(11-20)-oriented SrCdF4 surface (R-3m), 5.9 Å thick by GGA-PBEsol -> surface energy 0.5 J/m2
hexagonal germanium(IV) oxide, O-site F, on 1 of 18 sublattice sites by PBE+D3 -> calculated widest gap near the Fermi level 2.852 eV, calculated gap between filled and empty levels 0.000 eV [expt.: undoped GeO2 (hexagonal, quartz type, P3121): band gap = 6.6 eV]
(10-10)-oriented MgZn5O6 surface (P31m), 14.6 Å thick by GGA-PBEsol -> surface energy 1.1 J/m2
(010)-oriented ZrTaN2 surface (C2/m), 7.6 Å thick by DFT-LDA (remark: doubtful: it includes the strain energy of another functional's geometry) -> surface energy 3.0 J/m2
B5P3As2 (Imm2) by r²SCAN -> lattice constant a 3.277 Å, lattice constant b 16.39 Å, lattice constant c 4.631 Å
Si2Sb3AsO14 (P3) by PBE+D2 (remark: doubtful: it includes the strain energy of another functional's geometry) -> energy of mixing from SiSb2O7 and SiAs2O7 in the P63/m structure 7.640 meV/atom
actinium dihydride (AcH2) (Fm-3m), H-site N, on 1 of 32 sublattice sites by AM05 -> density of states within about 0.4 eV of the Fermi level 0.298 states/eV per atom
SnPtS4 (P2/m), sheet, 1-layer by MACE-MPA-0+D3(BJ) (machine-learned potential) -> formation energy -0.4 eV/atom
HfRu, (110) film, about 11 Å thick by revPBE -> density of states within about 0.2 eV of the Fermi level 0.584 states/eV per atom
CdInAlO4 (R3m), neutral Al antisite on the In site, 28-atom cell, chemical potentials of the pure elements by r²SCAN+rVV10 (remark: doubtful: it includes the strain energy of another functional's geometry) -> formation energy -2.7 eV
(11-20)-oriented CoAg surface (P-6m2), 8.0 Å thick by WC -> work function 4.1 eV
B2PN (P-4m2), P-site O, on 1 of 8 sublattice sites by GGA-PBEsol (remark: doubtful) -> calculated widest gap near the Fermi level 0.368 eV
4H-stannic sulfide, S-site As (site 1 of 2), on 1 of 16 sublattice sites by SevenNet-0+D3(BJ) (machine-learned potential) -> substitution energy 1.2 eV
ordered HfSn0.5Si0.5O4 (Cmm2), neutral O vacancy defect (site 4 of 4), 24-atom cell, chemical potentials of the pure elements by WC (remark: doubtful: it includes the strain energy of another functional's geometry) -> formation energy 4.1 eV
zincblende indium monophosphide (F-43m) by r²SCAN -> longitudinal speed of sound in a polycrystal 4.926 km/s, transverse speed of sound in a polycrystal 2.702 km/s, elastic Debye temperature 303.6 K [expt.: longitudinal speed of sound = 5.13 km/s, transverse speed of sound = 3.1 km/s (zincblende, 300 K), Debye temperature = 420 K (zincblende, 273 K, calorimetric)]
(101)-oriented Ni2TlS2 surface (I4/mmm), 10.7 Å thick by GGA-PBEsol -> mean distance to the nearest neighbour 2.322 Å, distance between the film's outermost nuclei 9.822 Å, shortest distance between two atoms 2.084 Å
(11-20)-oriented PbCdSSe surface (R3m), 8.2 Å thick by optB86b-vdW -> ionization potential 5.0 eV
Ti6CN5 (P-1), neutral Ti vacancy (next to 6 N), 24-atom cell by GGA-PBEsol -> density of states within about 0.4 eV of the Fermi level 0.304 states/eV per atom
LiRh2Si2 (P4/mbm), Sb substituting for Si, 1 in 12 by r²SCAN -> lattice constant a 7.062 Å, lattice constant c 2.759 Å, mean distance from the doped site to its 11 nearest neighbours 2.707 Å, change in volume per atom 2.882 %
(111)-oriented Ti3Sn surface (Pm-3m), 7.2 Å thick by PET-OMAD-S (machine-learned potential) -> surface energy 1.5 J/m2
Y2GeI2 (R-3m), neutral I self-interstitial, 35-atom cell, chemical potentials of the pure elements by PET-OMAD-S+D3(BJ) (machine-learned potential) -> formation energy 1.3 eV
(010)-oriented Ta2NbC3 surface (Immm), 9.0 Å thick by r²SCAN -> density of states within about 0.2 eV of the Fermi level 0.318 states/eV per atom
ordered Sn0.375Si0.125Ge0.5 (P-43m), neutral Si antisite on the Sn site, 32-atom cell, chemical potentials of the pure elements by GGA-PBE -> formation energy 0.2 eV
GeSi5 (P2/m), Al substituting for Ge, 1 in 4 by optB86b-vdW (remark: doubtful) -> net spin moment of the cell 0.147 μB, largest spin moment on one atom 0.011 μB